formula, case, functional, remark, energy relative to the start at s = 0.27 Å [meV per 5-atom cell], energy relative to the start at s = 0.54 Å [meV per 5-atom cell], energy relative to the start at s = 0.82 Å [meV per 5-atom cell], energy relative to the start at s = 1.11 Å [meV per 5-atom cell], energy relative to the start at s = 1.4 Å [meV per 5-atom cell], energy relative to the start at s = 1.71 Å [meV per 5-atom cell]
an α-In2Se3-type monolayer of Ga2Se3, "at -4% biaxial strain, uniform polarization reversal at fixed lattice, starting with the fourfold metal below and sixfold above, s is the path length over all atoms", r²SCAN+rVV10, not checked against measurements, 5.0, 14.7, 30.2, 47.7, 65.2, 82.9